Calculated properties

[DFT-r2SCAN] amorphous gallium-zinc oxide (1:2 Ga:Zn), O atom (bonded to 4 Zn; 3.05 Å from the defect) at an O vacancy (charge 0; the missing O was bonded to 4 Zn; nearest metals Zn at 1.4 Å, Zn at 1.4 Å, Zn at 1.7 Å, Zn at 3.1 Å and Zn at 3.4 Å) (remark: not checked against measurements; a learned potential made the glass; with the core hole its sign may differ): O 1s XPS binding energy shift (initial-state approximation) referenced to the mean of all O sites in the defect-free film = 0.42 eV, defect-induced initial-state shift in the O 1s binding energy of the same atom = -0.40 eV